Computed values

We ran PBEsol on HSE06 geometries on interstitial C next to interstitial N in diamond cubic Si (Fd-3m) (charge 0, spin 1/2, about Cs symmetry, nucleus: Si with 4 Si at 2.32 to 2.36 Å, 3.42 Å from the atom with the most spin, mean of 2 alike) and found that its Voronoi atomic spin population ρ is 0.037 electrons.